Task: estimate the DFT (r2SCAN) result for ZrMoN2 (space group Pnma).
Answer: mean free path above which phonons carry half of the heat at room temperature (Boltzmann transport, r²SCAN) 32.0 nm and fractional four-phonon contribution to the inverse lifetime of heat-carrying phonons at room temperature from Boltzmann transport theory at the r2SCAN level 3.0 %

Q: What does linear response in PBEsol give for Pb2La4Cl3 (space group P-3m1)?
A: The electron-phonon interaction constant λ is 0.41.

Q: What does MPB, on r2SCAN+rVV10 with the gap of HSE06 give for Ba2CdS3 (space group Pnma)?
A: The min. wavelength for anomalous dispersion (negative β2) in a waveguide is 735 nm.

Q: What does hybrid DFT (HSE06) give for Ba3Sc2O6 (space group I4/mmm)?
A: The a-axis lattice thermal conductivity at room temperature (BTE, HSE06) is 4.56 W m⁻¹ K⁻¹, the κ_lat along the b axis at room temperature from the phonon Boltzmann equation in HSE06 is 4.56 W m⁻¹ K⁻¹, the lattice part of the thermal conductivity parallel to c at room temperature (Boltzmann transport theory, HSE06 hybrid DFT) is 2.77 W m⁻¹ K⁻¹, the phonon mean-free-path at a normalised accumulated thermal conductivity of 0.5 at room temperature (Peierls–Boltzmann equation, HSE06) is 12.4 nm, the Tr(κL)/3 of the isotope-pure crystal at room temperature from the phonon Boltzmann equation with HSE06 is 3.97 W m⁻¹ K⁻¹ and the four-phonon scattering fraction for heat-carrying phonons at room temperature (BTE, HSE06) is 11.5 %.